Crystal	System	Functional	min. d(O–Pd), adsorbate O to surface Pd [Å]	Largest Δr(C–O) upon adsorption [Å]	Largest Δr(O–H) upon adsorption [Å]	Largest Δr(C–H) upon adsorption [Å]
methyl alcohol adsorbed on an uncovered palladium (111) surface	molecular adsorbate, areal density 0.95 nm⁻²	r2SCAN+rVV10	2.28	0.018	0.007	-0.003